First-principles data

crystal	case	method	remark	electric quadrupole coupling constant C_Q of the O-17 nucleus [MHz]
amorphous form of InGaZnO4	O atom (bonded to 2 In and 2 Ga; 3.98 Å from the defect) at interstitial H (charge -1; as a hydroxyl; nearest metals Ga at 2.4 Å, Zn at 2.6 Å, In at 2.8 Å, Ga at 3.1 Å and Zn at 3.3 Å)	LAK on r2SCAN geometries	such values missed their lab check; a learned potential made the glass; metals trap two of the electrons, and in HSE06 such forms are almost never as stable as charge +1; includes a lasting rearrangement of the glass	-1.62